| crystal | space group | case | method | isotropic hyperfine interaction with the oxygen-17 nucleus [MHz] | anisotropic part b of the ¹⁷O hyperfine interaction (A∥ = a_iso + 2b) [MHz] | ¹⁷O quadrupolar coupling constant C_Q [MHz] | spin density integrated over the atom's Voronoi cell [electrons] |
|---|---|---|---|---|---|---|---|
| α-quartz SiO2 | P3221 | Ga on Si's site next to Ga on Si's site, charge -1, spin 1/2, about C1 symmetry, nucleus: O with 2 Ga at 1.90 to 1.92 Å, with the most spin | DD-PBE0 on HSE06 geometries | -61.3 | -140 | -15.4 | 0.975 |